DFT results

Cr-Mn compound Cr₂Mn [P3̄m1], (101̄0) slab, thickness t = 10.2 Å by vdW-DF3-opt1 -> computed band gap 0.00 eV